Simulation summary

[HSE06] V_N near the interfaces of SiO₂ on polar-terminated GaN, 0.7 Å into the GaN from interface 2, the N face, (000-1), of GaN against SiO2, at a site bonded to 3 Ga + 1 Si (remark: one site in one model; a metastable level; this method missed its lab check): ε(0/-1) − E_VBM, GaN = 2.85 eV, (0/-1) charge transition level below the CBM of GaN = 0.36 eV, 0/-1 trap level above the valence band edge of amorphous SiO₂ = 3.91 eV, E_CBM(a-SiO₂) − ε(0/-1) = 3.56 eV
[TASK] CH₃-treated Ga dangling bond (N3 back-bonded) near the Si₃N₄/GaN interface on the polar faces, 0.6 Å into the GaN from interface 1, the Ga face, (0001), of GaN against Si3N4 (remark: one site in one model; a metastable level in HSE06; the glass itself may hold the carrier; a lower structure may be missing; the carrier is trapped on other atoms nearby; its depth differs with its charge; the same calculation in HSE06 missed its lab check): ε(+1/0) − E_VBM, GaN = 0.15 eV